First-principles data

Ru₃Cu₄Al₃ in Pm, under 5 GPa pressure | DFT (PBEsol) | volume 12.4 Å³ per atom